Computed values

The recoil ejection of Si from the surface of reconstructed β-Si$_{3}$N$_{4}$(0001) without any termination (kick 25° from the outward normal at a random open azimuth to the Si atom, which has 3 Si-N bonds to the surface and lies 0.66 Å below the highest atom, 1.50 nm² cell at 0 K, one trajectory after a recoil of 19.74 eV, the departing fragment being the kicked atoms with any ligands that hung on them, less any that have broken away) was studied in r²SCAN molecular dynamics, where its force pulling the departing fragment back at t = 5.54 fs equals 3.39 eV/Å, its force pulling the departing fragment back at t = 10.6 fs equals 0.84 eV/Å, its force pulling the departing fragment back at t = 15.83 fs equals 3.27 eV/Å, its force pulling the departing fragment back at t = 21.36 fs equals 5.27 eV/Å, its force pulling the departing fragment back at t = 27.48 fs equals 5.91 eV/Å and its force pulling the departing fragment back at t = 34.59 fs equals 5.28 eV/Å.
Within HSE06 ΔSCF on r²SCAN geometries, the Ga–Si complex ($\mathrm{Ga_{In}}$–$\mathrm{Si_{In}}$) in cubic diindium trioxide (charge +1, on the In site with 6 O at 2.13 to 2.23 Å, atom: Si with 4 O at 1.67 to 1.70 Å, part of the defect) (remark: such values missed their lab check; the frozen core may make Si's shifts 10 to 20% too large) is found to have a Si 2p core-level shift with respect to Si_In in the +1 charge state of -0.54 eV.
An O atom (bonded to 2 In and 2 Ga; 3.52 Å from the defect) at an O vacancy holding two H (charge +2; as one H on metal and a hydroxyl; the missing O was bonded to 3 Ga; nearest metals Ga at 2.0 Å, Ga at 2.1 Å, Ga at 2.3 Å, Ga at 2.8 Å and Ga at 3.1 Å) in amorphous In-Ga mixed oxide with a molar In-to-Ga ratio of 1:2 was studied in r²SCAN (remark: not checked against measurements; a learned potential made the glass; without the cell's charged background, about 0.2 eV higher per unit of positive charge; with the core hole its sign may differ), where its initial-state O 1s core-level shift (CLS) from the mean O binding energy in the defect-free film equals 0.29 eV and its initial-state ΔBE(O 1s) vs. the same atom without the defect equals 0.49 eV.
SiH2Cl2 adsorbed on Si-terminated CoSi2(111) precovered with 3.6 CO per nm² (1.12 nm² cell) was studied in optB88-vdW//rev-vdW-DF2 (remark: the same calculation in rev-vdW-DF2 missed its lab check on clean surfaces), where its energy of adsorption (negative = exothermic) equals -0.58 eV and its adsorption energy penalty vs. the clean surface (positive = weaker binding) equals -0.13 eV.
interstitial H in loosely packed, low-density amorphous InGaZnO$_{4}$ (5.53 g/cm³) (realization no. 6 of the 168-atom cell) was studied in HSE06 (relaxed in HSE06) + transition-state theory with r²SCAN prefactors (remark: a learned potential made the glass; the activation energy is too high, to judge by measurements), where its defect diffusivity at 100 °C in charge state +1, as log10(D in cm²/s) equals -19.4, its defect diffusivity at 200 °C in charge state +1, as log10(D in cm²/s) equals -15.9 and its defect diffusivity at 400 °C in charge state +1, as log10(D in cm²/s) equals -12.0.
Within r²SCAN, the La–vacancy complex ($\mathrm{La_{Hf}}$–$\mathrm{V_{O}}$) in polar orthorhombic hafnium(IV) oxide (Pca2$_{1}$) (energetically preferred configuration in each charge state) (remark: the supercell may bias an open shell's anisotropy; not checked against measurements) is found to have an algebraically smallest eigenvalue of P$_{ij}$, the elastic dipole tensor, in the 0 charge state (positive if the crystal expands) of 9.9 eV, a second-largest principal component of the elastic dipole tensor for charge state 0 (positive if the defect expands the lattice) of 12.3 eV and a P$_{1}$ in the 0 charge state (elastic dipole principal values ordered P$_{1}$ ≥ P$_{2}$ ≥ P$_{3}$, positive for dilatation of the crystal) of 14.3 eV.
Within r²SCAN, V_O defect in the interface region of GeO$_{2}$ on Ge(001) (d = 0.4 Å into a-GeO$_{2}$ from interface 1, 2 Ge nearest neighbors, E$_{F}$ − E$_{V}$(Ge) = 0, O$_{2}$-molecule chemical potential) (remark: one site in one model; not checked against measurements) is found to have a formation energy (q = +1) of 4.02 eV, a formation energy (q = 0) of 3.39 eV, a formation energy (q = -1) of 4.03 eV and a formation energy (q = -2) of 4.39 eV.
Within r²SCAN+rVV10, the reaction O-H* + BH3 → O-BH2* + H2 (first ligand exchange) on α-cristobalite SiO$_{2}$(101) at a hydroxyl coverage of 4.9 nm⁻² (one OH per silanol Si) (slab area 1.63 nm² per cell) is found to have a pre-reaction HOMO level of the slab relative to E$_{vac}$ of -8.31 eV, a vacuum-referenced LUMO level of the slab prior to the reaction of -1.60 eV and an outward dipole moment of the cell at the transition state relative to the unreacted surface of -0.27 e Å.
A Mg atom (bonded to 4 C, and to 2 N of the surface) of intact adsorbed MgCp2 on clean (10$\bar{1}$0) surface of GaN (adsorbed at an areal density of 1.01/nm²) was studied in r²SCAN on r²SCAN+rVV10 geometries (remark: partly dissociated, with a bond stretched by over 18%), where its atoms-in-molecules (AIM) charge on Mg in the ground state equals 1.65 e, its Bader charge of Mg with the core hole (hole charge included) equals 2.06 e and its Bader electrons gained by the adsorbate upon core-hole creation (overestimates the charge transfer) equals 0.32.
Within r²SCAN+rVV10, Ni/Si(100)-p(2×2) (single adatom, clean surface with buckled dimers) is found to have a nearest-neighbor Si distance at the saddle point of the minimum-barrier hop of 2.07 Å, a Δz from the clean surface's topmost atom, at the saddle point of the hop with the lowest activation energy of -0.18 Å and an unsigned Hirshfeld spin moment of the adatom in the transition state for the easiest hop of 0.00 μ_B.
gaseous GaMe2(hmds) (name: (bis(trimethylsilyl)amido)dimethylgallium) was studied in binary-encounter-Bethe (BEB) theory on Hartree-Fock orbitals with an ωB97M-V threshold (remark: not checked against measurements), where its electron-impact total ionization cross section (TICS) at 10 eV equals 0.301 Å², its electron-impact total ionization cross section (TICS) at 12 eV equals 0.989 Å², its electron-impact total ionization cross section (TICS) at 15 eV equals 3.54 Å², its electron-impact total ionization cross section (TICS) at 20 eV equals 11.6 Å², its electron-impact total ionization cross section (TICS) at 30 eV equals 22.8 Å² and its electron-impact total ionization cross section (TICS) at 50 eV equals 32.0 Å².
a single Ta adatom at a close-packed step of Ir(100) was studied in r²SCAN+rVV10, where its closest Ir contact distance at the base of the step equals 2.50 Å, its Bader atomic charge at the step foot equals 1.44 e and its absolute value of the Hirshfeld magnetic moment at the step's foot equals 0.00 μ_B.
A Fe substitutional on Zr ($\mathrm{Fe_{Zr}}$) in monoclinic zirconium(IV) oxide (P2$_{1}$/c) (μ$_{tot}$(q = +1) = 5 μB, μ$_{tot}$(q = 0) = 4 μB) was studied in HISS (remark: the spin is unsure; this method missed its lab check), where its ε(0/1+) − E$_{v}$ equals 1.33 eV and its E$_{c}$ − ε(0/1+) equals 4.81 eV.
Within r²SCAN+rVV10, the reaction GeH2* → Ge* + H2(g) (elimination from an adsorbed fragment; the group's H leaves with one of its own H atoms) bridging neighbouring atoms of two dimers in one row (Ge and Ge) on 2×1-reconstructed Ge(001), otherwise H-terminated (periodic surface cell, 2.56 nm²) is found to have a d(H–H) at the TS (bond formed) of 1.24 Å, a transition-state interatomic distance of the Ge–H bond broken in the reaction, smaller of two values of 1.63 Å, a R(Ge-H) in the transition-state geometry, longer of the two bonds broken of 1.69 Å and a lower limit of the transition-state imaginary frequency of 1178 cm⁻¹.
The etch step *YF2 + *O + HF(g) + H2O(g) → *YF2-F + *O-H + H2O(g) (HF splitting its H-F bond over YF2 and O, with H2O as the proton's relay) on fluorinated (111) surface of bixbyite Y$_{2}$O$_{3}$ (9.3 F per nm²) (initial-state d(Y–O) = 2.20, 2.22, 2.28, 2.33 Å, d(Y–F) = 2.29, 2.38 Å, 1.94 nm² surface cell) was studied in r²SCAN+rVV10 (remark: the surface has many forms, and lower ones may exist), where its product Y-F bond length (new bond) equals 2.09 Å and its product O-H bond length (new bond) equals 0.99 Å.
Within RPBE at r²SCAN's lattice, P on Si's site next to Ti on Si's site in 4H-SiC (P63mc) (4H polytype, charge +1, C1 symmetry) is found to have a mean P–C distance (defect P to 4 C neighbours) of 1.814 Å.
The I adatom on the (111) surface of copper (Fm$\bar{3}$m) (unreconstructed stepped (332), B-step geometry (close-packed, triangular microfacet), terraces of 11.7 Å, I adsorbed at the step at one per 7.6 Å, bonded Cu: 1 at the step edge, 1 on the terrace) was studied in PBEsol, where its vertical position with respect to the bulk-terminated step edge (positive upward) equals 0.54 Å, its lateral position relative to the bulk-terminated step edge (lower-terrace side positive) equals 2.38 Å and its d$_{min}$(I-Cu) equals 2.53 Å.
Within TASK on r²SCAN geometries, 3C-SiC (F-43m) with B on 1.56% of the Si sites (7.6×10²⁰ cm⁻³) (periodic array of neutral dopants, at the undoped r2SCAN lattice, no spin-orbit coupling) (remark: not checked against measurements) is found to have a free holes per dopant of 1.
Within B3LYP-D4/C-PCM with no outer waters, aqueous [La(SO4)2(H2O)7]⁻ (capped square antiprismatic, singlet, ligand bound by 2 sulfuryl O; ligand, in any protonation state: sulfate) is found to have a highest harmonic vibrational frequency of 3842 cm⁻¹.
Within HSE06, an Ir substitutional on Al ($\mathrm{Ir_{Al}}$) in α-aluminum(III) oxide (charge -2, spin 1, about C3 symmetry, nucleus: Ir with 6 O at 2.13 to 2.32 Å, part of the defect and with the most spin) (remark: transition-metal guests' couplings missed their lab check; this charge is never the stable one; much of the isotropic part may be the PAW potential's error; the PAW potential made test molecules' isotropic parts too large; the orbital term is left out, and may be large; the isotropic part lacks core polarization; in a test radical the isotropic part was over 25% off the all-electron value) is found to have a ¹⁹³Ir isotropic hyperfine coupling constant A$_{iso}$ of -137 MHz.
An O atom (bonded to 2 Si at 1.62 to 1.71 Å with an angle of 167°; 3.8 Å from the defect's centre; 0.1 Å into the amorphous SiO2 from the interface) at a Si vacancy (charge -1; spin moment 1 μB; 3.4 Å into the Si0.75Ge0.25 from the interface) in a stack of SiO$_{2}$ on Si$_{0.75}$Ge$_{0.25}$(001) pseudomorphic to Si was studied in PBEsol ΔSCF on HSE06 geometries (remark: atoms' shifts narrowly missed their lab check; one small model of the interface; the alloy is an ordered stand-in; atoms move off their sites; a bond of the stack has broken; the defect has rebonded away from its first site), where its O 1s initial-state shift with respect to the average binding energy in the interior of the amorphous SiO$_{2}$ without the defect equals -0.29 eV and its final-state relaxation component of the oxygen 1s photoemission shift from the average line inside the amorphous SiO$_{2}$ before the defect is introduced equals -1.44 eV.
An ordered monolayer of the sulfonic acid C12H26O3S (R-SO3H → RSO3* + H*, R = dodecyl, H* on a surface anion) on bare hexagonal La$_{2}$O$_{3}$(0001) was studied in rev-vdW-DF2 (remark: this kind of calculation missed its lab check; at one density or more, includes a rearrangement of the surface), where its coverage Γ of lowest E per molecule (tested at 2.99, 3.74 and 4.99) equals 3.74 molecules/nm².
the NH$_{3}$-assisted H$_{2}$O$_{2}$ oxidation of the Si-Si bond of the Si model cluster SiHF$_{2}$-SiH$_{3}$ in aqueous solution (3 extra waters included explicitly, relative to the preassociated etchant at 1 M, multistep oxidation path) was studied in ωB97M-V/SMD//B3LYP-D4 (remark: this method missed its lab check; the change with temperature is unreliable), where its maximum Gibbs energy rise from the reactants or any minimum to a later transition state at 80 °C equals 37.1 kJ/mol and its log10 of the reaction rate per bond in 1/s from the Eyring equation at 80 °C with the preassociated etchant complex at 1 M equals 7.4.
The etch step (*Si)GeH3 + H(g) → *Si• + GeH4(g) (H• breaking the last Ge-Si back bond, from the Ge side; once the site has reacted with 2 H2) on Si$_{0.5}$Ge$_{0.5}$(100)-(2×1):H (one H per dimer atom) (Ge site with starting neighbours H 1.53 Å, H 1.53 Å, H 1.54 Å, Si 2.40 Å, the 2.40 Å bond being cleaved, cell area 1.22 nm²) was studied in r²SCAN+rVV10 (remark: its k-points omit Γ, so the gap may be too wide; may include the relief of strain in an etched pit; one random arrangement of the alloy), where its top of the slab's occupied states relative to vacuum at the end of the step, with any evolved gas removed equals -4.73 eV and its lowest unoccupied energy level of the slab relative to vacuum after the reaction step and removal of any gaseous product equals -3.97 eV.
Within r²SCAN, a Ga atom (with a share of the trapped electrons; neighbours O at 1.85, 1.88 and 1.90 Å; nearest metal Zn at 2.49 Å; 4.39 Å from the defect) at interstitial H (charge -1; as a hydroxyl; nearest metals Ga at 2.3 Å, Zn at 2.4 Å, Ga at 2.5 Å, Ga at 2.5 Å and Zn at 2.7 Å) in amorphous Ga-Zn mixed oxide with a molar Ga-to-Zn ratio of 2:1 (remark: such values missed their lab check; a learned potential made the glass; metals trap two of the electrons; includes a lasting rearrangement of the glass) is found to have a nuclear quadrupole coupling constant C_Q of ⁷¹Ga of -11.8 MHz and a quadrupolar asymmetry parameter η$_{Q}$ of 0.82.
Within RPBE//rev-vdW-DF2, HCl adsorbed on Ni-terminated δ-Ni$_{2}$Si(100) (axes b < a < c) precovered with 5.7 Cl per nm² (cell cross-section 1.05 nm^2) (remark: the same calculation in rev-vdW-DF2 missed its lab check on clean surfaces; an adsorbed state may be short-lived) is found to have an energy of adsorption (negative = exothermic) of -0.25 eV.
Within r²SCAN, an ordered alloy with Sc on 1 of 16 W sites in W (Im-3m) (neutral W15Sc cell of symmetry Pm-3m, in tension along [100], other stresses relaxed) is found to have an energy relative to the unstrained structure at 15% tensile strain of 289.8 meV atom⁻¹, an energy relative to the unstrained structure at 17.5% tensile strain of 360.7 meV atom⁻¹ and an energy relative to the unstrained structure at 20% tensile strain of 428.2 meV atom⁻¹.
Within rev-vdW-DF2, the reaction SiN(CH3)2* → N(CH3)2* + Si* on Ni/Si-terminated NiSi(010) (axes b < a < c) is found to have a d(N–Si) at the transition state for the bond being cleaved of 2.67 Å, a ν$_{imag}$ of the transition state (magnitude, slab frozen) of 135 cm⁻¹, a net QTAIM charge on the adsorbate in the transition state of -0.36 e and a change in forward activation energy on including zero-point energy of -0.04 eV.
Within r²SCAN, the Al–Li complex ($\mathrm{Al_{Zn}}$–$\mathrm{Li_{Zn}}$) in zinc blende ZnSe (charge 0, atom: Li with 4 Se at 2.46 to 2.51 Å, part of the defect) is found to have a QTAIM atomic charge of Li in the ground state of 0.84 e.
Within r²SCAN+rVV10, a free-standing (010) film of 5 cation layers cut from monoclinic (P21/c) Hf0.5Zr0.5O2 (Hf and Zr in alternate planes, bare) (remark: not checked against measurements; the k-mesh can miss a band edge) is found to have an E$_{ea}$ relative to the bulk conduction-band edge (mean of both sides) of 3.87 eV.
Within r²SCAN, the (10$\bar{1}$0) surface of Ni$_{2}$Al$_{3}$ (P$\bar{3}$m1) (D513 structure, 17.3 Å slab, cut between atomic planes 1.16 Å apart, with Al outermost on one side and Ni and Al on the other, reconstructed in a cell of 6.30 × 6.30 Å at 101°, on the side cut with Al outermost, for the Al atom 1.10 Å below the outermost atom) is found to have a Bader charge of 1.48 e and a d$_{min}$(Al-Ni) of 2.431 Å.
Within LAK on r²SCAN geometries, an H atom (neighbours Ga at 1.63 Å (which has 3 O), Zn at 1.80 Å (3 O); nearest O at 2.83 and 2.89 Å) at an O vacancy holding two H (charge +2; as one H on metal and a hydroxyl; the missing O was bonded to 1 In, 1 Ga and 2 Zn; nearest metals Ga at 1.9 Å, Zn at 2.0 Å, In at 2.6 Å, Ga at 3.3 Å and Zn at 3.5 Å) in amorphous In-Ga-Zn oxide (In:Ga:Zn = 1:1:4) (remark: such values missed their lab check, which had only other elements; a learned potential made the glass; the structure isn't a minimum in HSE06) is found to have a ²H quadrupole coupling constant C_Q of 0.065 MHz and a quadrupolar asymmetry parameter η$_{Q}$ of 0.44.